H-containing amorphous SiOCN (11 at.% H, simulated as Si40O40N18C10H14), reaction Si-C + HCl → Si-Cl + H-C of one molecule with one Si-C bond, attack on Si bonded to 3 O and 1 C, cleaving one 1.98 Å bond to C that carries 2 H and 2 Si, at 101°, 102° and 140° to that bond, site chosen for low TS energy / r²SCAN+rVV10 (remark: barely checked against measurements; the glass is a bond-switching model; probably about 0.2 eV too low, to judge by coupled cluster on molecules; includes a lasting rearrangement of the glass; a higher saddle may lie on the way) / energy of the transition state with respect to the separated reactants (free molecule and glass) 0.71 eV
a-ZnSnO3, reaction Sn-O + NH3 → Sn-NH2 + H-O of one molecule with one Sn-O bond, lowest located in a site search for this bond type / r²SCAN on r²SCAN+rVV10 geometries (remark: barely checked against measurements; a learned potential made the glass; probably about 0.2 eV too low, to judge by coupled cluster on molecules; the search is unsure in glasses with a metal; the attacked bond doesn't fully break; includes a lasting rearrangement of the glass; a higher saddle may lie on the way) / energy of the transition state with respect to the separated reactants (free molecule and glass) 1.36 eV
a-InGaZnO4, reaction In-O + H2 → In-H + H-O of one molecule with one In-O bond, single typical site, bond length 2.26 Å, first shell of target In: 6 O, of leaving O: 2 Zn and 2 In, angles to the bond at O: 90°, 99°, 132° / rev-vdW-DF2 on r²SCAN+rVV10 geometries (remark: barely checked against measurements; a learned potential made the glass; probably about 0.2 eV too low, to judge by coupled cluster on molecules; the search is unsure in glasses with a metal; reducing the cations instead may be far more favourable) / energy of the transition state with respect to the separated reactants (free molecule and glass) 1.72 eV / activation energy relative to the molecule's lowest-energy state next to the bond 0.77 eV
amorphous SiO2 (densified), reaction Si-O + NH3 → Si-NH2 + H-O of one molecule with one Si-O bond, arithmetic mean across 3 typical bonds / r²SCAN on r²SCAN+rVV10 geometries (remark: barely checked against measurements; the glass is a bond-switching model; probably about 0.2 eV too low, to judge by coupled cluster on molecules; at some sites the attacked bond doesn't fully break; at some sites a higher saddle may lie on the way) / energy of the transition state with respect to the separated reactants (free molecule and glass) 2.64 eV
amorphous Si2N2O surface bearing 1.7 NH2 groups, 3.4 OH groups and 3.4 NH groups per square nanometer, etch step (*N)(*O)2Si(NH2) + HF(g) + NH3(g) → (*N)(*O)SiF(NH2) + *OH + NH3(g) (HF breaking the Si-O back bond, with NH3 as the proton's relay), site: Si, initial bonds: O 1.63 Å, O 1.64 Å, N 1.71 Å, N 1.72 Å, bond broken: 1.63 Å, cell area: 1.18 nm² / r²SCAN+rVV10 (remark: this method missed its lab check on barriers; a higher saddle may lie on the way; its edge-sharing tetrahedra may be unusually reactive; one patch of a glass that a learned potential made; one site of one small amorphous model; the saddle covers only a later part of the step; the surface is metastable, as it has a lower form) / TS energy relative to isolated reactants -0.63 eV
a-SnO2, reaction Sn-O + H2O → Sn-OH + H-O of one molecule with one Sn-O bond, arithmetic mean across 3 typical bonds / r²SCAN+rVV10 (remark: barely checked against measurements; a learned potential made the glass; probably about 0.2 eV too low, to judge by coupled cluster on molecules; the search is unsure in glasses with a metal; many such bonds gave no path; at some sites the attacked bond doesn't fully break; at some sites it includes a lasting rearrangement of the glass) / energy of the transition state with respect to the separated reactants (free molecule and glass) 1.87 eV
a-LaAlO3, reaction Al-O + NH3 → Al-NH2 + H-O of one molecule with one Al-O bond, scission of one typical 1.76 Å bond, first shell of attacked Al: 4 O, of departing O: 2 Al + 1 La, O-centered angles involving this bond 120° and 134° / r²SCAN on r²SCAN+rVV10 geometries (remark: barely checked against measurements; a learned potential made the glass; other bonds change too; probably about 0.2 eV too low, to judge by coupled cluster on molecules; the search is unsure in glasses with a metal; the attacked bond doesn't fully break) / energy of the transition state with respect to the separated reactants (free molecule and glass) 2.22 eV / activation energy relative to the molecule's lowest-energy state next to the bond 0.19 eV
N-adatom 2×2 surface of AlN(0001), covered with H, reaction CH3(g) + H* → CH4(g) (abstraction by a radical) at a surface N adatom, surface supercell of 1.00 nm² / ωB97M-V//r²SCAN+rVV10 (remark: r2SCAN+rVV10 missed its lab check on barriers; a higher saddle may lie on the way; the barrier may be largely the molecule's release from another site) / ETS relative to separated reactants 0.68 eV / barrier for the back reaction of the adsorbed products 0.31 eV